Computed values

Within our DFT code (r2SCAN), SnSe, doped with 10^19 cm⁻³ Na, grown at 450 °C with anion share 1 (remark: in holes, at the solubility limit) is found to have a log10 of the doping limit per cm³ of 20.29.
Within our DFT code (r2SCAN), a 4H-SiC sample with 10^17.7 aluminum impurity atoms per cubic centimeter, grown at an anion share of 1 and a temperature of 1870 °C (remark: in holes, at the solubility limit) is found to have a log10 of the doping limit per cm³ of 20.34.
10^19.8 cm⁻³ Ga-doped germanium grown at a temperature of 575 °C was studied in VASP (PBEsol with hybrid band edges) (remark: in holes, at the solubility limit), where its log10 of the doping limit per cm³ equals 20.36.
Within VASP (PBEsol with hybrid band edges), B-doped diamond (C) with a dopant concentration of 10^19.4 cm⁻³, annealed at 575 °C after growth at 1700 °C and a hydrogen pressure of 10^−3 bar (remark: hydrogen from H2 or its compound with the anion, whichever gives it the lower chemical potential; in holes, at the solubility limit) is found to have a log10 of the doping limit per cm³ of 17.76.
Within VASP (PBEsol with hybrid band edges), GaSe doped to 10^18 cm⁻³ with cadmium and grown at 800 °C with the anion chemical potential a fraction 0.77 of the way from the anion-poor to the anion-rich limit (remark: in holes, at the solubility limit) is found to have a log10 of the doping limit per cm³ of 16.20.
ZnTe doped to 10^19.5 cm⁻³ with lithium and grown at 1000 °C with the anion chemical potential a fraction 1 of the way from the anion-poor to the anion-rich limit was studied in HSE (33% exact exchange) defect energies with mass action (remark: in holes, at the solubility limit), where its log10 of the doping limit per cm³ equals 19.73.
Within VASP (PBEsol), GaSb grown in a hydrogen ambient (10^−1 bar, 700 °C, anion share 0.75) with Zn at a doping level of 10^20 cm⁻³ and given a post-growth anneal at 400 °C (remark: in holes, at the solubility limit) is found to have a log10 of the doping limit per cm³ of 20.75.
WS₂ doped to 10^20.55 cm⁻³ with niobium and grown at 1100 °C with the anion chemical potential a fraction 0.85 of the way from the anion-poor to the anion-rich limit was studied in our DFT code (r2SCAN) (remark: in holes, at the solubility limit), where its log10 of the doping limit per cm³ equals 20.87.
WSe₂ doped to 10^20.6 cm⁻³ with tantalum and grown at 950 °C with the anion chemical potential a fraction 0.6 of the way from the anion-poor to the anion-rich limit was studied in HSE06 defect energies with mass action (remark: in holes, at the solubility limit), where its log10 of the doping limit per cm³ equals 20.88.